Simulation summary

compound  case  functional  remark  result
amorphous ternary oxide containing indium and zinc in a mole ratio of 1 to 5  O atom (bonded to 1 In and 3 Zn; 2.97 Å from the defect) at an O vacancy holding one H (charge +1; as H on metal; the missing O was bonded to 2 In and 2 Zn; nearest metals Zn at 2.0 Å, Zn at 2.0 Å, In at 2.2 Å, In at 2.9 Å and Zn at 3.2 Å)  r²SCAN  such values missed their lab check; a learned potential made the glass  NQCC C_Q for ¹⁷O -3.29 MHz; quadrupole asymmetry parameter η 0.74
amorphous Ga-Zn oxide (Ga:Zn = 1:2)  O atom (bonded to 1 Ga and 2 Zn; 1.72 Å from the defect) at interstitial H (charge -1; as a hydroxyl; nearest metals Ga at 2.4 Å, Ga at 2.5 Å, Zn at 2.8 Å, Ga at 2.8 Å and Zn at 3.3 Å)  HSE06 on r²SCAN geometries  such values missed their lab check; a learned potential made the glass; it may ionize in a larger cell; metals trap two of the electrons, and in HSE06 such forms are almost never as stable as charge +1; includes a lasting rearrangement of the glass; the sign means little, as η is near 1  NQCC C_Q for ¹⁷O -2.89 MHz
amorphous ternary oxide containing gallium and zinc in a mole ratio of 1 to 1  O atom (bonded to 1 Ga and 2 Zn at 1.79 to 1.92 Å), quenched sample no. 6, free of defects  r²SCAN  such values missed their lab check; a learned potential made the glass  NQCC C_Q for ¹⁷O 5.24 MHz; quadrupole asymmetry parameter η 0.77
amorphous Ga2O3 (a-Ga2O3)  O atom (bonded to 3 Ga; 2.31 Å from the defect) at an O vacancy holding one H (charge +1; as H on metal; the missing O was bonded to 3 Ga; nearest metals Ga at 1.9 Å, Ga at 2.2 Å, Ga at 2.6 Å, Ga at 2.7 Å and Ga at 2.9 Å)  HSE06 on r²SCAN geometries  such values missed their lab check; a learned potential made the glass  NQCC C_Q for ¹⁷O 5.35 MHz
non-crystalline In–Ga–Zn oxide with [In]:[Ga]:[Zn] = 2:3:1  O atom (bonded to 1 In, 2 Ga and 1 Zn; 3.50 Å from the defect) at interstitial H (charge +1; as a hydroxyl; nearest metals Ga at 2.5 Å, In at 2.7 Å, In at 2.9 Å, Zn at 3.1 Å and Ga at 3.1 Å)  r²SCAN  such values missed their lab check; a learned potential made the glass  NQCC C_Q for ¹⁷O -3.18 MHz; quadrupole asymmetry parameter η 0.19
amorphous ternary oxide containing gallium and zinc in a mole ratio of 2 to 1  O atom (bonded to 4 Zn at 1.93 to 2.06 Å), quenched sample no. 7, free of defects  r²SCAN  such values missed their lab check; a learned potential made the glass  NQCC C_Q for ¹⁷O 1.69 MHz; quadrupole asymmetry parameter η 0.48
non-crystalline In–Ga–Zn oxide with [In]:[Ga]:[Zn] = 5:1:6  O atom (bonded to 2 In and 2 Zn; 3.56 Å from the defect) at interstitial H (charge +1; as a hydroxyl; nearest metals Ga at 2.4 Å, In at 2.6 Å, Zn at 2.9 Å, In at 3.1 Å and In at 3.2 Å)  LAK on r²SCAN geometries  such values missed their lab check; a learned potential made the glass  NQCC C_Q for ¹⁷O -2.67 MHz
non-crystalline In–Ga–Zn oxide with [In]:[Ga]:[Zn] = 3:1:1  O atom (bonded to 1 In, 1 Ga and 2 Zn; 2.77 Å from the defect) at an O vacancy with one H 3.9 Å away (charge -1; as H on metal; the missing O was bonded to 2 In and 1 Zn; the metals nearest to the vacant site are Ga at 1.1 Å, Zn at 1.8 Å, Zn at 2.0 Å, In at 3.3 Å and Zn at 3.4 Å)  LAK on r²SCAN geometries  such values missed their lab check; a learned potential made the glass; it may ionize in a larger cell; metals trap two of the electrons, and in HSE06 such forms are almost never as stable as charge +1  NQCC C_Q for ¹⁷O 3.15 MHz
amorphous Ga-Zn oxide (Ga:Zn = 5:1)  O atom (bonded to 3 Ga and 1 Zn; 3.19 Å from the defect) at interstitial H (charge -1; as H on metal; nearest metals Ga at 1.6 Å, Ga at 2.3 Å, Ga at 2.6 Å, Ga at 3.0 Å and Ga at 3.2 Å)  r²SCAN  such values missed their lab check; a learned potential made the glass; usually not the lowest form at this charge  NQCC C_Q for ¹⁷O -1.85 MHz; quadrupole asymmetry parameter η 0.69
non-crystalline In–Ga–Zn oxide with [In]:[Ga]:[Zn] = 2:1:2  O atom (bonded to 1 In and 2 Zn; 2.83 Å from the defect) at an O vacancy holding one H (charge -1; as H on metal; the missing O was bonded to 2 In and 1 Ga; nearest metals Ga at 1.6 Å, In at 1.6 Å, In at 2.8 Å, Ga at 3.2 Å and Zn at 3.5 Å)  LAK on r²SCAN geometries  such values missed their lab check; a learned potential made the glass; it may ionize in a larger cell; metals trap two of the electrons, and in HSE06 such forms are almost never as stable as charge +1  NQCC C_Q for ¹⁷O -2.98 MHz
amorphous In-Ga-Zn oxide (In:Ga:Zn = 1:2:1)  O atom (bonded to 1 Ga and 3 Zn at 1.92 to 2.01 Å), defect-free, quenched sample 5  r²SCAN  such values missed their lab check; a learned potential made the glass  NQCC C_Q for ¹⁷O 2.32 MHz; quadrupole asymmetry parameter η 0.67
amorphous ternary oxide containing indium and gallium in a mole ratio of 1 to 1  O atom (bonded to 1 In and 2 Ga; to 2 In and 2 Ga without the defect; 2.46 Å from the defect) at an O vacancy holding one H (charge +1; as H on metal; the missing O was bonded to 1 In and 2 Ga; nearest metals Ga at 1.9 Å, In at 2.3 Å, Ga at 2.8 Å, In at 3.5 Å and In at 3.6 Å)  r²SCAN  such values missed their lab check; a learned potential made the glass  NQCC C_Q for ¹⁷O 5.39 MHz; quadrupole asymmetry parameter η 0.57